DFT results

Q: What does r2SCAN meta-GGA give for the (100) surface of V8Ir (space group I4/mmm) (4.4 Å film)?
A: The calculated band gap is 0.00 eV.

Task: estimate the HISS result for the (010) face of SrSbS2I (space group P21/m, #11) (15.7 Å film).
Answer: electron affinity 3.14 eV

Q: What does HSE06 hybrid DFT give for the point defect Va_Rb^{0} in RbHS (space group P21/m, #11) (36-atom cell)?
A: The calculated widest gap near the Fermi level is 4.325 eV and the calculated gap between filled and empty levels is 0.000 eV.

Task: estimate the DFT (PBEsol) result for the point defect Va_Al^{0} (site 4 of 5) in Sr2AuAl7 (space group P4mm, #99) (40-atom cell).
Answer: density of states within about 0.4 eV of the Fermi level 0.346 states/eV per atom

Task: estimate the rVV10 result for Pb3GeSe4 (space group Pm).
Answer: volume 30.9 Å³/atom

Task: estimate the HSE06 hybrid DFT result for Ti substituting for Zr in MgZr2As2 (space group P4/mbm) (1 in 12).
Answer: substitution energy 0.58 eV

Q: What does DFT (PBEsol) give for the (11-20) surface of In3GaAs4 (space group P3m1) (8.4 Å film)?
A: The ionization energy is 5.14 eV.

Q: What does HSE06 hybrid DFT give for VIr3 (space group P63/mmc) (remark: doubtful: it includes the strain energy of another functional's geometry)?
A: The formation energy is -0.61 eV/atom.

Task: estimate the DFT (PBEsol) result for Sn2GeSiO8 (space group P2/m, #10).
Answer: static dielectric constant 14.0

Q: What does DFT (PBEsol) give for a (110) film of CV2 (about 7 Å thick, with Ti for the outermost V)?
A: The mean distance to the nearest neighbour is 1.985 Å, the height between the outermost atoms is 6.116 Å and the distance from a replaced site to the nearest atom of the rest of the film is 2.002 Å.

Task: estimate the DFT (PBEsol) result for the (100) face of BaAu2BiSb (space group P4/nmm, #129) (4.9 Å film).
Answer: work function 3.40 eV

Q: What does DFT (PBEsol) give for Nb2MnIr3 (space group P2/m, #10) (remark: doubtful: it relaxed to a cell whose proportions differ from the given one's by over 8%)?
A: The net magnetic moment is 0.14 μB/atom.

Q: What does r2SCAN+rVV10 give for the point defect Au_Pd in CoPdZn6 (space group P4/mmm, #123) (1 in 4)?
A: The density of states within about 0.4 eV of the Fermi level is 0.470 states/eV per atom.

Task: estimate the DFT (PBEsol) result for the point defect Va_B^{0} in Pd7B3 (space group P63mc, #186) (40-atom cell, Pd-rich).
Answer: formation energy -0.14 eV

Q: What does HSE06 hybrid DFT give for the (110) face of RbKNaSb (space group F-43m, #216) (5.8 Å film)?
A: The electron affinity is 1.58 eV.

Q: What does r2SCAN meta-GGA give for Ir substituting for Be in zinc-blende BeS (space group F-43m) (1 in 27)?
A: The net spin moment of the cell is 3 μB and the largest spin moment on one atom is 1.391 μB.

Q: What does DFT (PBEsol) give for CrFe2Pt9 (space group P4/mmm)?
A: The volume is 14.4 Å³/atom.

Q: What does AM05 give for the point defect Va_Sr^{0} in Sr2PdNi3Sn4 (space group P-4m2, #115) (30-atom cell, from the pure elements) (remark: doubtful: it includes the strain energy of another functional's geometry)?
A: The formation energy is 3.91 eV.

Task: estimate the r2SCAN+SOC result for Pb2CdSeTe2 (space group Imm2, #44).
Answer: calculated band gap 0.00 eV

Q: What does r2SCAN meta-GGA give for the point defect Va_O^{0} in PbRu2O6 (space group P-31m, #162) (27-atom cell)?
A: The mean outward shift of the defect site's first shell of neighbours is -0.056 Å and the largest shift of a host atom is 0.202 Å.

Q: What does DFT (PBEsol) give for the (010) face of In2AlF6 (space group C2/m, #12) (10.8 Å film)?
A: The calculated band gap is 0.00 eV.

Q: What does r2SCAN+rVV10 give for Ti substituting for Y in SrYF5 (space group C2/c) (1 in 4)?
A: The net spin moment of the cell is 1 μB and the largest spin moment on one atom is 0.821 μB.

Q: What does r2SCAN meta-GGA give for La substituting for Ce in CePt2 (space group Fd-3m) (25% La) (remark: doubtful: the cells may be in different spin or electronic states, so their differences needn't come from the stated change)?
A: The net spin moment of the cell is 3.096 μB and the largest spin moment on one atom is 0.992 μB.

Q: What does r2SCAN+rVV10 give for FeCo5Al6 (space group Cmmm, #65)?
A: The density of states within about 0.4 eV of the Fermi level is 0.281 states/eV per atom.